DFT results

| Crystal | System | Functional | Remark | Fraction of sites where charge state +1 has the lowest formation energy [%] |
|---|---|---|---|---|
| interstitial H in amorphous In-Ti oxide (In:Ti = 5:1) | 18 sampled sites that can trap electrons, Fermi level at the conduction band minimum | HISS | a learned potential made the glass; not checked against measurements; single trapped electrons weren't searched, and may be lower in hybrids | 100 |